Computed values

1. low-density a-InGaZnO<sub>4</sub> (ρ = 5.24 g/cm³), metal with a share of the trapped electrons at an O vacancy holding one H (charge -1; with two electrons trapped on metals): HSE06 ΔSCF on r²SCAN geometries (remark: not checked against measurements; a learned potential made the glass; without the cell's charged background, about 0.2 eV higher per unit of positive charge; some sites may ionize in a larger cell; most sites are probably less stable than at charge +1) site-averaged zinc 2p core-electron binding energy shift (ΔCEBE) for the 3 sites bonded to 2 oxygen and 1 hydrogen atoms, relative to the zinc mean in the defect-free film 0.36 eV, Zn 2p core-level shift (CLS) averaged over the 7 sites with 3 O as bonded neighbours and referenced to the mean Zn binding energy in the defect-free film -0.24 eV
2. amorphous In-Zn oxide (In:Zn = 1:2), Zn atom (with a share of the trapped electrons; neighbours O at 1.99, 2.00 and 2.44 Å; nearest metal Zn at 2.41 Å; 1.46 Å from the defect) at an O vacancy with one H 2.9 Å away (charge -1; as H on metal; the missing O was bonded to 1 In and 3 Zn; the metals nearest to the vacant site are Zn at 1.5 Å, Zn at 1.6 Å, Zn at 1.9 Å, In at 2.7 Å and In at 2.9 Å): r²SCAN ΔSCF (remark: not checked against measurements; a learned potential made the glass; metals trap two of the electrons, and in HSE06 such forms are almost never as stable as charge +1; without the cell's charged background, about 0.2 eV higher per unit of positive charge) Zn 2p XPS binding energy shift vs. the mean over Zn atoms in the defect-free film 0.78 eV
3. amorphous oxide with a metal composition of In:Ga:Zn = 1:1:4, Zn atom (with a share of the trapped electrons; neighbours O at 2.01, 2.05 and 2.08 Å; nearest metal Zn at 2.44 Å; 4.5 Å from the defect) at interstitial H (charge -1; as a hydroxyl; nearest metals Zn at 2.3 Å, Zn at 2.5 Å, Zn at 2.5 Å, Zn at 2.6 Å and Zn at 2.9 Å): HSE06 ΔSCF on r²SCAN geometries (remark: not checked against measurements; a learned potential made the glass; metals trap two of the electrons, and in HSE06 such forms are almost never as stable as charge +1; includes a lasting rearrangement of the glass; without the cell's charged background, about 0.2 eV higher per unit of positive charge) Zn 2p XPS binding energy shift vs. the mean over Zn atoms in the defect-free film 0.05 eV
4. a-InZnO (In:Zn = 1:3), Zn atom (neighbours O at 1.89, 1.93, 1.96 and 2.06 Å; nearest metal Zn at 2.68 Å; 2.51 Å from the defect) at interstitial H (charge +1; as a hydroxyl; nearest metals Zn at 2.3 Å, Zn at 2.5 Å, Zn at 2.5 Å, Zn at 2.5 Å and In at 2.6 Å): LAK ΔSCF on r²SCAN geometries (remark: not checked against measurements; a learned potential made the glass; without the cell's charged background, about 0.2 eV higher per unit of positive charge) Zn 2p XPS binding energy shift vs. the mean over Zn atoms in the defect-free film 0.28 eV
5. a-GaZnO (Ga:Zn = 1:2), Zn atom (neighbours O at 1.89, 1.90 and 1.95 Å; nearest metal Zn at 2.83 Å; 2.84 Å from the defect) at an O vacancy (charge +2; the missing O was bonded to 4 Zn; nearest metals Zn at 2.2 Å, Zn at 2.6 Å, Zn at 2.8 Å, Ga at 3.1 Å and Zn at 3.3 Å): HSE06 ΔSCF on r²SCAN geometries (remark: not checked against measurements; a learned potential made the glass; includes a lasting rearrangement of the glass; without the cell's charged background, about 0.2 eV higher per unit of positive charge) Zn 2p XPS binding energy shift vs. the mean over Zn atoms in the defect-free film 0.25 eV
6. amorphous In-Zn oxide (In:Zn = 1:5), Zn atom (neighbours O at 1.88, 2.03 and 2.20 Å; H at 1.56 Å; nearest metal Zn at 2.59 Å; 1.56 Å from the defect) at an O vacancy holding one H (charge -1; as H on metal; the missing O was bonded to 1 In and 3 Zn; nearest metals Zn at 1.6 Å, Zn at 1.9 Å, In at 2.1 Å, Zn at 2.5 Å and Zn at 3.1 Å): r²SCAN ΔSCF (remark: not checked against measurements; a learned potential made the glass; it may ionize in a larger cell; metals trap two of the electrons, and in HSE06 such forms are almost never as stable as charge +1; without the cell's charged background, about 0.2 eV higher per unit of positive charge) Zn 2p XPS binding energy shift vs. the mean over Zn atoms in the defect-free film 0.25 eV
7. a-HfO<sub>2</sub>/a-In<sub>3</sub>GaZn<sub>2</sub>O<sub>8</sub> stack, Zn atom (bonded to 4 O at 1.90 to 2.12 Å; 4.0 Å from the defect's centre; 2.1 Å into the amorphous In3GaZn2O8 from the interface) at an O vacancy with added 2 H (charge +4; 0.7 Å into the amorphous HfO2 from the interface) in a stack: PBEsol ΔSCF on HSE06 geometries (remark: atoms' shifts narrowly missed their lab check; one small model of the interface; includes a wider rearrangement of the stack; the passivant doesn't stay bonded at the defect) Zn 2p binding energy shift with respect to the same atom without the defect 0.70 eV, ΔE<sub>B</sub>^initial(Zn 2p) vs. the same atom without the defect 0.67 eV, contribution of final-state screening to the zinc 2p XPS shift compared with the same atom without the defect 0.03 eV
8. β-Ga<sub>2</sub>O<sub>3</sub> (No. 12), Zn<sub>Ga</sub>–S<sub>O</sub> pair, charge +1, on the O site with 3 Ga at 1.84 to 1.94 Å and the Ga site with 6 O at 1.94 to 2.07 Å, atom: Zn with 5 O at 1.96 to 2.14 Å and 1 S at 2.65 Å, part of the defect: PBEsol ΔSCF on r²SCAN geometries (remark: such values missed their lab check, which had only other elements) Zn 2p core-level binding energy shift relative to substitutional Zn on the Ga site in charge state -1 1.11 eV
9. amorphous oxide with a metal composition of In:Ga:Zn = 1:3:6, Zn atom (with a share of the trapped electrons; neighbours O at 1.91, 1.96 and 2.48 Å; nearest metal Ga at 2.51 Å; 1.54 Å from the defect) at an O vacancy holding one H (charge -1; as H on metal; the missing O was bonded to 1 In, 1 Ga and 2 Zn; nearest metals Zn at 1.5 Å, Ga at 1.7 Å, Zn at 2.0 Å, In at 2.6 Å and Ga at 3.5 Å): LAK ΔSCF on r²SCAN geometries (remark: not checked against measurements; a learned potential made the glass; metals trap two of the electrons, and in HSE06 such forms are almost never as stable as charge +1; without the cell's charged background, about 0.2 eV higher per unit of positive charge) Zn 2p XPS binding energy shift vs. the mean over Zn atoms in the defect-free film 0.27 eV
10. zinc-blende ZnS (F-43m), vacancy of Zn next to a vacancy of Zn, charge -2, atom: Zn with 3 S at 2.25 to 2.28 Å, 4.1 Å from the defect: HSE06 ΔSCF on r²SCAN geometries (remark: such values missed their lab check, which had only other elements) Zn 2p core-level binding energy shift from the defect-free crystal 0.25 eV
11. a-GaZnO (Ga:Zn = 1:1), Zn atom (with a share of the trapped electrons; neighbours O at 1.93 and 2.16 Å; nearest metal Zn at 2.41 Å; 1.53 Å from the defect) at an O vacancy with one H 2.2 Å away (charge -1; as H on metal; the missing O was bonded to 1 Ga and 3 Zn; the metals nearest to the vacant site are Zn at 1.5 Å, Zn at 1.9 Å, Zn at 2.1 Å, Ga at 2.3 Å and Ga at 3.4 Å): LAK ΔSCF on r²SCAN geometries (remark: not checked against measurements; a learned potential made the glass; the structure isn't a minimum in HSE06; metals trap two of the electrons; without the cell's charged background, about 0.2 eV higher per unit of positive charge) Zn 2p XPS binding energy shift vs. the mean over Zn atoms in the defect-free film 0.02 eV
12. amorphous In-Ga-Zn oxide (In:Ga:Zn = 3:2:1), random atom, defect-free: LAK ΔSCF on r²SCAN geometries (remark: not checked against measurements; a learned potential made the glass) mean Zn 2p core-level binding-energy shift over 16 sites (relative to the Zn mean in the defect-free film) -0.01 eV, minimum ΔE<sub>B</sub>(Zn 2p) over 16 sites, referenced to the mean for Zn in the defect-free film -0.48 eV, E<sub>b</sub>(Zn 2p, highest of 16 sites) − E<sub>b</sub>(Zn 2p, defect-free film mean) 0.31 eV, 1σ of the Zn 2p CLS (N = 16 sites) 0.22 eV, Zn 2p core-level shift (CLS) averaged over the 9 sites with 4 O as bonded neighbours and referenced to the mean Zn binding energy in the defect-free film 0.09 eV, Zn 2p core-level shift (CLS) averaged over the 6 sites with 5 O as bonded neighbours and referenced to the mean Zn binding energy in the defect-free film -0.17 eV